formula, space group, system, functional, remark, result
monoclinic MoOCl₃, "C2, No. 5", "neutral point defect V_Cl (site 1 of 3), supercell size: 30 atoms", HSE06 hybrid DFT, -, net spin moment of the cell 7 μB
tetragonal Al₄CuCo₃, "P4/mmm, No. 123", "point defect Ge_Al (13-fold site), 1-in-16 replacement", DFT (PBEsol), doubtful, net spin moment of the cell 0.277 μB
rhombohedral In₂MgGeO₆, "R3, No. 146", "point defect N_O (site 2 of 2), 1-in-24 replacement", DFT (PBEsol), -, net spin moment of the cell 1 μB; largest spin moment on one atom 0.597 μB
tetragonal PdPt₁₄Mn, "P4/mmm, No. 123", "neutral point defect V_Pt (site 2 of 5), supercell size: 32 atoms", HSE06 hybrid DFT, doubtful, net spin moment of the cell 21.94 μB